the gas-phase ion-pair formation e⁻ + Ta(NtBu)(NEtMe)2 → Ta(NtBu)(NEtMe)⁻ + NEtMe⁺ (rearranged) + e⁻ by ωB97M-V//ωB97X-D3(BJ) (remark: not checked against measurements) => 0 K thermochemical limit for the reaction 8.42 eV
H–Si(110) (one Si–H bond per top-layer atom), surface Si atom (bonded to 3 Si, and to C of the adsorbate; 0.1 Å above the adsorbate-free surface's top heavy atom) beside reacted C2H4 (turned into C2H5 (with H from the slab, on Si)), areal coverage of 0.80 per square nanometer by HSE06 ΔSCF on r2SCAN+rVV10 geometries (remark: other products may be lower) => Si 2p3/2 core-electron binding energy (CEBE) from the adsorbate-free substrate's vacuum level on a scale anchored to one measured line 104.09 eV, Si 2p3/2 BE shift from the substrate signal 0.13 eV